crystal	theory	remark	result
Zr adatom on pristine freestanding monolayer h-BN	RPBE on r²SCAN+rVV10 geometries	not checked against measurements; assumes that the spin changes freely	Eb for penetration through the sheet, from the landing site 4.70 eV
lone Na atom on a free-standing 1H-MoS2 sheet, one layer thick, with Nb substituting for one Mo	r²SCAN+rVV10	not checked against measurements	Eb for penetration through the sheet, from the landing site 9.28 eV
one Sr atom on suspended single-layer 1H-MoS2 with a pair of neighbouring V_S in the upper face	rev-vdW-DF2 on r²SCAN+rVV10 geometries	not checked against measurements	energy barrier for penetration through the sheet from above, measured from the landing site 7.84 eV; penetration barrier from below, relative to the landing site 6.97 eV
one Al atom on suspended single-layer 1H-WS2 with a pair of neighbouring V_S in the upper face	RPBE on r²SCAN+rVV10 geometries	not checked against measurements; assumes that the spin changes freely	energy barrier for penetration through the sheet from above, measured from the landing site 3.36 eV; penetration barrier from below, relative to the landing site 3.14 eV
one Pt atom on unsupported monolayer 1H-MoS2 with a 21.8° tilt boundary of pentagon-heptagon pairs, Mo-Mo bonded	RPBE on r²SCAN+rVV10 geometries	not checked against measurements; leaving the opening costs more	Eb for penetration through the sheet, from the landing site 1.75 eV
lone Zn atom on a free-standing 1H-MoS2 sheet, one layer thick, with Nb substituting for one Mo	rev-vdW-DF2 on r²SCAN+rVV10 geometries	not checked against measurements	Eb for penetration through the sheet, from the landing site 5.25 eV
one Mo atom on free-standing monolayer 1H-MoSe2 with one Mo vacancy	RPBE on r²SCAN+rVV10 geometries	not checked against measurements; a trap on the path costs more to leave; leaving the opening costs more	Eb for penetration through the sheet, from the landing site 0.05 eV
h-BN monolayer, free-standing, with a 21.8° tilt grain boundary of 5- and 7-membered rings with like-atom B-B bonds, and one Bi atom	HSE06+rVV10 on r²SCAN+rVV10 geometries	not checked against measurements; assumes that the spin changes freely	energy barrier for penetration through the sheet from above, measured from the landing site 7.83 eV; penetration barrier from below, relative to the landing site 7.83 eV
one Ag atom on free-standing monolayer 1H-WSe2 with two neighbouring empty Se columns	HSE06+rVV10 on r²SCAN+rVV10 geometries	not checked against measurements	Eb for penetration through the sheet, from the landing site 1.89 eV
single K atom on freestanding graphene with a divacancy reconstructed into three pentagons and three heptagons	RPBE on r²SCAN+rVV10 geometries	not checked against measurements	Eb for penetration through the sheet, from the landing site 11.93 eV
Mg adatom on a free-standing 1T-SnS2 monolayer containing a single top-layer S vacancy	rev-vdW-DF2 on r²SCAN+rVV10 geometries	not checked against measurements; a trap on the path costs more to leave; from below, a trap on the path costs more to leave	energy barrier for penetration through the sheet from above, measured from the landing site 0.59 eV; penetration barrier from below, relative to the landing site 1.24 eV
1T-ZrS2 monolayer, free-standing, with adjacent upper-face and lower-face S vacancies at minimum separation and one Ag atom	rev-vdW-DF2 on r²SCAN+rVV10 geometries	not checked against measurements; the empty opening is metastable	Eb for penetration through the sheet, from the landing site 1.30 eV